First-principles data

compound, symmetry, method, remark, top optical phonon [cm⁻¹]
NbOBrI, C2, MACE-MPA-0+D3(BJ) (machine-learned potential), without LO-TO splitting, 477
orthorhombic tin zinc oxide (Sn3ZnO4), Amm2, PBE+D3(BJ), without LO-TO splitting, 498
TaSiC2, P63mc, PBE, without LO-TO splitting, 696
rhombohedral magnesium scandium gallium oxide (MgScGaO4), R3m, MACE-MPA-0 (machine-learned potential), without LO-TO splitting, 618
orthorhombic AuIn4 intermetallic, Ccce, MACE-MPA-0 (machine-learned potential), without LO-TO splitting, 126
tetragonal CeNi2SiGe, I4mm, SevenNet-l3i5 (machine-learned potential), without LO-TO splitting, 327
trigonal indium gallium selenide (InGaSe2), P-3m1, MACE-MPA-0+D3(BJ) (machine-learned potential), without LO-TO splitting, 261
InGaSb2, P3m1, MACE-MPA-0 (machine-learned potential), without LO-TO splitting, 194
tetragonal WGeSi, I4mm, SevenNet-l3i5 (machine-learned potential), without LO-TO splitting, 411
cubic tungsten gallium sulfide (W4GaS8), F-43m, PET-OMat-S (machine-learned potential), without LO-TO splitting, 428
RuCuAl4, P4/mmm, PBEsol, without LO-TO splitting, 316
orthorhombic TiTaCoAl3 intermetallic, Amm2, MACE-MPA-0 (machine-learned potential), without LO-TO splitting, 347
rhombohedral silver copper oxide (AgCu3O2), R-3m, PBE, without LO-TO splitting, 608
orthorhombic magnesium zinc fluoride (MgZnF4), Cmmm, PBE, without LO-TO splitting, 488
rhombohedral lithium tantalum niobium oxide (Li2TaNbO6), R-3, MACE-MPA-0+D3(BJ) (machine-learned potential), without LO-TO splitting, 898
orthorhombic titanium molybdenum nitride (TiMo3N2), Imm2, PET-MAD-S 1.6 (machine-learned potential), without LO-TO splitting, 598
trigonal WSiC2, P3m1, PET-OMat-S (machine-learned potential), without LO-TO splitting, 809
orthorhombic TiCu intermetallic, Pnma, PET-OMAD-S (machine-learned potential), without LO-TO splitting, 291
MgZnSe2, P3m1, PBEsol, without LO-TO splitting, 292
FeCoNi, I4mm, EAM (force field), without LO-TO splitting, 263
trigonal gallium aluminum telluride (GaAlTe2), P3m1, PET-MAD-S 1.6+D3(BJ) (machine-learned potential), without LO-TO splitting, 394
rhombohedral indium copper oxide (InCu3O2), R-3m, SevenNet-0 (machine-learned potential), doubtful: it relaxed to a cell whose proportions differ from the given one's by over 8%; without LO-TO splitting, 572
HfZrN2, P4/mmm, PET-OMat-S (machine-learned potential), without LO-TO splitting, 486
monoclinic vanadium rhenium silicide (VReSi4), C2/m, PET-OMat-S (machine-learned potential), without LO-TO splitting, 455
monoclinic Al3NPSb, Cm, MACE-MPA-0 (machine-learned potential), doubtful: it relaxed to a cell whose proportions differ from the given one's by over 8%; without LO-TO splitting, 570
monoclinic indium gallium selenide (In5GaSe6), Cm, SevenNet-l3i5+D3(BJ) (machine-learned potential), without LO-TO splitting, 246
rhombohedral Cd2AsI, R3m, PBEsol, without LO-TO splitting, 209
rhombohedral MgPbSSe, R3m, PBE, without LO-TO splitting, 223
monoclinic In4N3Cl3, Cm, PBEsol, without LO-TO splitting, 734
AgCuNiSn, Pmn21, MACE-MPA-0 (machine-learned potential), without LO-TO splitting, 183
orthorhombic magnesium tin sulfide (Mg2SnS3), Immm, r2SCAN, without LO-TO splitting, 278
monoclinic Ru2CuAl6 intermetallic, C2/m, PET-MAD-S 1.6 (machine-learned potential), without LO-TO splitting, 424